Formula  System  Functional  Remark  Result
MoOF2(ads) → MoOF(ads) + F(ads) on the Mo(321) surface  -  harmonic transition-state theory on r²SCAN+rVV10//rev-vdW-DF2  the same calculation in rev-vdW-DF2 missed its lab check on barriers; no saddle was found on the path  decadic logarithm of the forward rate coefficient in s⁻¹ at 200 °C 12.1; decadic logarithm of the forward rate coefficient in s⁻¹ at 300 °C 12.4; decadic logarithm of the forward rate coefficient in s⁻¹ at 400 °C 12.7; log10 of the reverse rate constant in s⁻¹ at 300 °C, per site at unit coverages 5.0
the reaction IrCl3* → IrCl2* + Cl* on Ir(111)  -  harmonic transition-state theory on r²SCAN+rVV10//rev-vdW-DF2  the same calculation in rev-vdW-DF2 missed its lab check on barriers; it probably has a faster way to split  decadic logarithm of the forward rate coefficient in s⁻¹ at 200 °C 9.3; decadic logarithm of the forward rate coefficient in s⁻¹ at 300 °C 9.9; decadic logarithm of the forward rate coefficient in s⁻¹ at 400 °C 10.4; log10 of the reactive sticking coefficient at 300 °C 0.0
BH2OC(CH3)(CHC(CH3)(O))* → acac* + BH2* on Ru(10-11)  acac: acetylacetonate  harmonic transition-state theory on RPBE//rev-vdW-DF2  -  decadic logarithm of the forward rate coefficient in s⁻¹ at 200 °C 3.1; decadic logarithm of the forward rate coefficient in s⁻¹ at 300 °C 4.8; decadic logarithm of the forward rate coefficient in s⁻¹ at 400 °C 6.0; log10 of the reverse rate constant in s⁻¹ at 300 °C, per site at unit coverages 2.5; log10 of the reactive sticking coefficient at 300 °C -5.9
elementary step CH2C* → CHC* + H* at the Co/Si-terminated (110) surface of CoSi2  -  harmonic transition-state theory on r²SCAN+rVV10//rev-vdW-DF2  the same calculation in rev-vdW-DF2 missed its lab check on barriers  decadic logarithm of the forward rate coefficient in s⁻¹ at 200 °C 4.2; decadic logarithm of the forward rate coefficient in s⁻¹ at 300 °C 5.8; decadic logarithm of the forward rate coefficient in s⁻¹ at 400 °C 6.9; log10 of the reverse rate constant in s⁻¹ at 300 °C, per site at unit coverages 5.8
N2H4* → NH2NH* + H* on Rh(111) precovered with 4.0 Cl/nm²  A = 1.01 nm²  harmonic transition-state theory on r²SCAN+rVV10//rev-vdW-DF2  the same calculation in rev-vdW-DF2 missed its lab check on clean surfaces' barriers; the slab's lower magnetic state isn't used  decadic logarithm of the forward rate coefficient in s⁻¹ at 200 °C 3.7; decadic logarithm of the forward rate coefficient in s⁻¹ at 300 °C 5.4; decadic logarithm of the forward rate coefficient in s⁻¹ at 400 °C 6.5; log10 of the reverse rate constant in s⁻¹ at 300 °C, per site at unit coverages 4.7
the reaction CH3Cl* → CH3* + Cl* on Si/Ti-terminated C54-TiSi2(131) (axes a < b < c)  -  harmonic transition-state theory on rev-vdW-DF2  this method missed its lab check on barriers  decadic logarithm of the forward rate coefficient in s⁻¹ at 200 °C 8.4; decadic logarithm of the forward rate coefficient in s⁻¹ at 300 °C 9.4; decadic logarithm of the forward rate coefficient in s⁻¹ at 400 °C 10.1; log10 of the reverse rate constant in s⁻¹ at 300 °C, per site at unit coverages -6.2; log10 of the reactive sticking coefficient at 300 °C 0.0
the reaction MoH* → Mo* + H* on Si-terminated tetragonal MoSi2(112)  -  harmonic transition-state theory on rev-vdW-DF2  this method missed its lab check on barriers; the barrier may be too low, as DFT didn't follow the whole path  decadic logarithm of the forward rate coefficient in s⁻¹ at 200 °C 6.2; decadic logarithm of the forward rate coefficient in s⁻¹ at 300 °C 7.5; decadic logarithm of the forward rate coefficient in s⁻¹ at 400 °C 8.3; log10 of the reverse rate constant in s⁻¹ at 300 °C, per site at unit coverages 6.7
bond scission of adsorbed Al(C2H5)3F that gives Al(C2H5)2F* and C2H5* on the Al-terminated (110) surface of Al3Ti  -  harmonic transition-state theory on optB88-vdW//rev-vdW-DF2  the same calculation in rev-vdW-DF2 missed its lab check on barriers  decadic logarithm of the forward rate coefficient in s⁻¹ at 200 °C 7.3; decadic logarithm of the forward rate coefficient in s⁻¹ at 300 °C 8.1; decadic logarithm of the forward rate coefficient in s⁻¹ at 400 °C 8.6; log10 of the reverse rate constant in s⁻¹ at 300 °C, per site at unit coverages 7.0